Computed values

| crystal | symmetry | system | theory | remark | result |
|---|---|---|---|---|---|
| ZrPd2Al5 | - | (100) film, about 10 Å thick (on the ordered crystal's own axes), with Cd for the outermost Al | HISS | - | workfunction 4.37 eV |
| Mg4SnSe2STe2 | Pm | - | GGA-PBEsol | - | photon energy at which the absorption coefficient reaches 10 μm⁻¹ 1.904 eV; optical reflectivity at a wavelength of 589 nm 40.59 %; n(589 nm) 4.292; extinction coefficient k at 589 nm 0.944; n(193 nm) 1.571; extinction coefficient k at 193 nm 2.499 |
| In₄Ba₃Ge₂ | C2/m, No. 12 | (010)-oriented surface, film thickness 9.5 Å | HSE | - | workfunction 3.41 eV |
| Al₃As₂Sb | P6₃mc, No. 186 | - | r²SCAN+rVV10 | doubtful: it includes the strain energy of another functional's geometry | heat of formation -0.43 eV/atom |
| AlNaSe₂ | I4/mcm, No. 140 | (100)-oriented surface, film thickness 11.3 Å | GGA-PBEsol | - | E_vac − E_CBM 3.67 eV |
| Al5NAs3Sb | Cm | Si substituting for As (site 1 of 3), 1 in 18 | r²SCAN+D3(BJ)-ATM | doubtful: it includes the strain energy of another functional's geometry | energy of substitution 1.90 eV |
| Cd₃STe₂ | P3m1, No. 156 | (112̄0)-oriented surface, film thickness 11.1 Å | HISS | - | valence band maximum below the vacuum level 6.13 eV |
| Bi₂Fe | I4/mcm, No. 140 | (101)-oriented surface, film thickness 10.9 Å | HSE12 | doubtful: it includes the strain energy of another functional's geometry | specific surface energy 0.35 J/m2 |
| MnTlLi₂Br₆ | P1̄, No. 2 | (100)-oriented surface, film thickness 5.2 Å | HSEsol | doubtful: the cells may differ in a second way, such as a distortion that only some of them made, so their differences needn't come from the stated change | valence band maximum below the vacuum level 6.57 eV |
| Ga₃CuHf₃ | C2/m, No. 12 | - | GGA-PBEsol | - | mean density of states in a window of roughly ±0.4 eV centred on EF 0.567 states/eV per atom |
| AlCoTi | I4mm, No. 107 | (100)-oriented surface, film thickness 7.0 Å | GGA-PBEsol | - | workfunction 3.91 eV |
| AlFe₂ | I4₁/amd, No. 141 | - | MEAM (force field) | - | lowest q = 0 optical phonon frequency ν_opt (minus sign if imaginary) 73.17 cm-1 |